First-principles data

r²SCAN predicts that ZnScAsSe in R3m, No. 160 has a hole effective mass (harmonic mean over directions) of 1.598 m₀.

GGA-PBEsol predicts that LaPtBiO₆ in P312, No. 149 has an electron effective mass m* of 0.95 m₀.

HSE gives Ti₄TaNbMo₆ in Cm, No. 8 a calculated energy gap of 0.0 eV.

GGA-PBEsol gives Tl₃TeBr in C2/m, No. 12 (ε_biax = +3% in the (100) plane) a volume of 35 A^3/atom.